Simulation summary

r2SCANh predicts that BiInO2 [P63/mmc] has a density ρ of 8.90 g/cm³ and an energy relative to competing phases of 85 meV/atom.